Within MS0, ZrYAs (No. 129) (remark: doubtful: it includes the strain energy of another functional's geometry) is found to have a ΔH_f of -1.1 eV per atom. Ga2B5N6P (No. 160) was studied in HSE06, where its ΔH_f equals -0.5 eV per atom. IrSrBa2O6 (No. 12) was studied in MS0 (remark: doubtful: it includes the strain energy of another functional's geometry), where its ΔH_f equals -2.2 eV per atom. Within PBEsol, CrRu2 (P63/mmc) is found to have a ΔH_f of 0.1 eV per atom. Within r2SCAN+D3(BJ)-ATM, BiLaO4 (No. 15) is found to have a ΔH_f of -2.2 eV per atom. ZrScS (No. 129) was studied in PBEsol, where its ΔH_f equals -1.3 eV per atom. Within HSE06, SnCdPb2Te4 (No. 99) (remark: doubtful: it includes the strain energy of another functional's geometry) is found to have a ΔH_f of -0.4 eV per atom. Ti4SiC2Sb (No. 187) was studied in SevenNet-0 (machine-learned potential), where its ΔH_f equals -0.8 eV per atom. WMo2Cr (P4/mmm) was studied in WC (remark: doubtful: it includes the strain energy of another functional's geometry), where its ΔH_f equals 0.1 eV per atom. Within HSE06, Bi3In3Te2Se4 (No. 1) is found to have a ΔH_f of -0.3 eV per atom. orthorhombic cesium lead bromide was studied in HSE06, where its ΔH_f equals -1.5 eV per atom. Within WC, GaZnAu4Ce (No. 119) (remark: doubtful: it includes the strain energy of another functional's geometry) is found to have a ΔH_f of -0.5 eV per atom. SnBiAs3S7 (Cm) was studied in PET-MAD-S 1.6 (machine-learned potential), where its ΔH_f equals -0.2 eV per atom. Within PBEsol, Pd2CrV5 (No. 115) is found to have a ΔH_f of -0.1 eV per atom. NbTe4 (niobium tetratelluride) (No. 124) was studied in LDA (remark: doubtful: it includes the strain energy of another functional's geometry), where its ΔH_f equals -0.3 eV per atom. CuYBaSe3 (No. 11) was studied in PBEsol, where its ΔH_f equals -1.6 eV per atom. Within HSE06, MoKCs2BrCl5 (No. 107) is found to have a ΔH_f of -1.7 eV per atom. A sheet of ZrTi2Sn2Se10 (C2/m) (1 layer) was studied in r2SCAN+D3(BJ), where its ΔH_f equals -0.9 eV per atom. Within r²SCAN, Ga4Ir5Nb (No. 123) is found to have a ΔH_f of -0.5 eV per atom. ordered Ta3Te0.5S1.5 (No. 38) was studied in SevenNet-0 (machine-learned potential) (remark: doubtful: it includes the strain energy of another functional's geometry), where its ΔH_f equals -0.6 eV per atom. Within SOGGA, Sc2Co3In (P63/mmc) is found to have a ΔH_f of -0.3 eV per atom. Within optB86b-vdW, SnZnIrSr (No. 160) (remark: doubtful: it includes the strain energy of another functional's geometry) is found to have a ΔH_f of -0.4 eV per atom. Cu2IrMg3 (No. 164) was studied in r2SCAN+SOC, where its ΔH_f equals -0.2 eV per atom. Within r²SCAN, Cd6S5O (R3) is found to have a ΔH_f of -0.8 eV per atom.